Simulation summary

DFT (r2SCAN) predicts that interstitial carbon in an a-HfO2 stack contacted on both sides by TiN(001) electrodes, with an O excess of 5.2 nm⁻² (in the terminating plane of the electrode at interface 1, density 8.6×10¹³ cm⁻²) (remark: one site in one model; includes another atom's leaving its site; includes a wider rearrangement of the stack; only its sign was checked against measurements) has a shift of the electron barrier (positive if the effective work function rises) of -0.06 eV. LAK gives interstitial O in a stack of orthorhombic Hf0.5Zr0.5O2 between TiN(111) electrodes (1.4 Å from the electrode's outer plane at interface 1, 6.3×10¹³ per cm²) (remark: one site in one model; the oxide holds a little charge at the Fermi level; only its sign was checked against measurements) a shift of the electron barrier (positive if the effective work function rises) of -0.02 eV.